Sr₂₀Ag₃₃ in Cm was studied in r2SCAN+rVV10, where its K_0 equals 34 GPa.

Within r2SCAN meta-GGA, LaCo2Al9 in I41/amd is found to have an E_f of -0.39 eV atom⁻¹.

Mn₂Fe₃Si₅ in P4/mnc was studied in r2SCAN meta-GGA, where its K_0 equals 139 GPa.

HoWO4Br in P-1 was studied in r2SCAN meta-GGA, where its elastic shear modulus equals 26 GPa and its E-modulus equals 69 GPa.

Rh₄SnBi in Pmn2₁ was studied in r2SCAN+rVV10, where its mass per unit volume equals 12.59 g/cm3, its signed distance to the hull of all other phases (positive above) equals 86 meV per atom, its E_coh per atom equals 5.07 eV atom⁻¹ and its DOS at E_F equals 0.82 per eV per atom.

Within r2SCAN meta-GGA, a (100) slab of Ba₂AuI₃ in P2₁/m is found to have a surface energy σ of 0.20 J/m^2.

Within r2SCAN meta-GGA, LiSrAlN₂ in P2₁/c is found to have a high-frequency dielectric constant ε_∞ (r2SCAN) of 4.98.

Within r2SCAN meta-GGA, a (102) slab of CoPt in P4/nmm (remark: perhaps lowered by a distortion) is found to have a surface energy σ of 1.75 J/m^2.

Within r2SCAN meta-GGA, the (100) surface of ScGeO in P4/nmm is found to have a surface energy σ of 1.06 J/m^2.

A (211) slab of Ag₂O in Fd3̄m was studied in r2SCAN meta-GGA (remark: may be polar), where its surface energy σ equals 0.28 J/m^2.

Within r2SCAN meta-GGA, a (0001) slab of Cr₂(TeO₃)₃ in P3̄c1 is found to have a surface energy σ of 0.03 J/m^2.

The (10-10) surface of BaSn3 in P63/mmc was studied in r2SCAN+rVV10, where its work function equals 2.63 eV.

Pb₇LaGdTh₇Cl₄₈ in P3 was studied in r2SCAN+rVV10, where its mass per unit volume equals 4.25 g/cm3, its signed distance to the hull of all other phases (positive above) equals 86 meV per atom and its E_coh per atom equals 4.31 eV atom⁻¹.

Na₆AlB₂₆N₂₆H₆(BH₄)₃ in P3 was studied in r2SCAN+rVV10, where its magnetic moment per atom equals 0.00 μB/atom.

Within r2SCAN meta-GGA, La2Ta2C3 in C2/m is found to have an average volume per atom of 16.2 Å^3/atom.

W₂Fe₂GaSb in I4̄2d was studied in r2SCAN+rVV10, where its mass per unit volume equals 11.97 g/cm3, its signed distance to the hull of all other phases (positive above) equals 282 meV per atom and its E_coh per atom equals 5.21 eV atom⁻¹.